Simulation summary

Within DFT (PBEsol), a sheet of GeSe is found to have an ionization potential (IP) of 4.28 eV.

the monoclinic zinc tungstate(001) surface (12.3 Å thick) was studied in DFT (r2SCAN), where its ionization potential (IP) equals 8.04 eV.